Simulation summary

Si(100)-(2×1), with one H on each dimer atom, band of the bend of CH bonded to two C (the 3rd highest in wavenumber of 9 such; 2 modes per cell) at the reacting site after the step Si-H* + SiPh(OMe)3 → Si-SiPh(OMe)2* + MeOH, 1.2 nm² cell by r2SCAN+rVV10 (remark: the product may have lower forms) => harmonic vibrational frequency of the band's lowest mode 1180 cm^-1, max. harmonic freq. in the band 1206 cm^-1
α-cristobalite SiO2(101) with 4.9 single silanols per nm², band of the C-H stretch of CH bonded to two C and O (3 modes per cell) at the reacting site after the step O-H* + Hf(OiPr)4 → O-Hf(OiPr)3* + iPrOH, 1.6 nm² cell by r2SCAN+rVV10 (remark: such values missed their lab check in r2SCAN+rVV10; the product may have lower forms) => harmonic vibrational frequency of the band's lowest mode 2960 cm^-1, max. harmonic freq. in the band 2984 cm^-1, vibrational wavenumber (harmonic, probing field normal to the surface) 2975 cm^-1, harmonic wavenumber for an electric field parallel to the surface 2970 cm^-1